Computed values

Q: What does PET-MAD-S 1.6 (machine-learned potential) give for ordered W$_{0.5}$Mo$_{0.5}$N [P3m1, #156]?
A: The G$_{VRH}$ is 160.3 GPa, the polycrystalline Young's modulus (Hill) is 407.1 GPa, the elastic stiffness coefficient c$_{11}$ is 483.5 GPa, the elastic stiffness coefficient c$_{12}$ is 203.1 GPa, the elastic stiffness coefficient c$_{13}$ is 175.1 GPa and the elastic stiffness coefficient c$_{33}$ is 581.6 GPa.

Task: estimate the PET-OMAD-S (machine-learned potential) result for CdGeN2 [P3m1].
Answer: G$_{VRH}$ 50.05 GPa, polycrystalline Young's modulus (Hill) 132.7 GPa, elastic stiffness coefficient c$_{11}$ 174.0 GPa, elastic stiffness coefficient c$_{12}$ 83.41 GPa, elastic stiffness coefficient c$_{13}$ 87.93 GPa and elastic stiffness coefficient c$_{33}$ 315.1 GPa

Q: What does PET-OMAD-S (machine-learned potential) give for ordered Hf$_{0.5}$Zr$_{0.5}$N [Pmmn, #59]?
A: The G$_{VRH}$ is 150.1 GPa, the polycrystalline Young's modulus (Hill) is 371.4 GPa, the Poisson's ratio ν$_H$ in the Hill approximation is 0.237, the polycrystalline longitudinal sound velocity is 6.379 km/s, the v$_t$ (polycrystal) is 3.743 km/s and the Debye temperature Θ$_D$ from the average sound velocity is 546.6 K.

Task: estimate the PBE result for Hf2ZrSnO8 [Cm].
Answer: G$_{VRH}$ 44.07 GPa, polycrystalline Young's modulus (Hill) 121.6 GPa, max. Γ phonon freq. (computed cell) 734.2 1/cm, mixing energy relative to HfZrO$_4$ and HfSnO$_4$ in the C2/m structure 3.367 meV per atom, Poisson's ratio ν$_H$ in the Hill approximation 0.379 and polycrystalline longitudinal sound velocity 5.828 km/s

Task: estimate the PET-MAD-S 1.6+D3(BJ) (machine-learned potential) result for SnZnSe2 [R3m].
Answer: G$_{VRH}$ 18.03 GPa, polycrystalline Young's modulus (Hill) 45.04 GPa, elastic stiffness coefficient c$_{11}$ 77.69 GPa, elastic stiffness coefficient c$_{12}$ 26.43 GPa, elastic stiffness coefficient c$_{13}$ 8.80 GPa and elastic stiffness coefficient c$_{33}$ 43.36 GPa

Q: What does PET-OMat-S (machine-learned potential) give for LiFe$_6$SiGe$_3$ [R3m, #160]?
A: The G$_{VRH}$ is 62.19 GPa, the polycrystalline Young's modulus (Hill) is 161.0 GPa, the max. Γ phonon freq. (computed cell) is 452.9 1/cm and the mixing energy relative to LiFe$_6$Ge$_4$ and LiFe$_6$Si$_4$ in the R$\bar{3}$m structure is 1.773 meV per atom.

Task: estimate the PET-OMat-S (machine-learned potential) result for Ta$_3$Pb$_3$Se$_4$S$_2$ [P321, #150].
Answer: G$_{VRH}$ 19.18 GPa, polycrystalline Young's modulus (Hill) 51.94 GPa, max. Γ phonon freq. (computed cell) 360.5 1/cm and mixing energy relative to TaPbSe$_2$ and TaPbS$_2$ in the P$\bar{6}$m2 structure -0.106 meV per atom

Task: estimate the PBE result for CuAlNCl [P3m1].
Answer: G$_{VRH}$ 39.75 GPa, polycrystalline Young's modulus (Hill) 106.2 GPa, elastic stiffness coefficient c$_{11}$ 204.2 GPa, elastic stiffness coefficient c$_{12}$ 80.32 GPa and elastic stiffness coefficient c$_{13}$ 51.15 GPa